First-principles data

compound & space group & system & theory & remark & result \\
\hline
WNbS$_{2}$Te$_{2}$ & P$\bar{6}$m2 & P substitutional on S ($\mathrm{P_{S}}$), P doping level: 25% & rSCAN & - & near-Fermi-level density of states (DOS, window half-width ≈ 0.4 eV) 0.664 states/eV per atom \\
Fe$_{2}$BiTiO$_{6}$ & R3 & - & WC & not the ground state; doubtful & near-Fermi-level density of states (DOS, window half-width ≈ 0.4 eV) 0.482 states/eV per atom; spin polarization ratio near the Fermi energy -77.07 % \\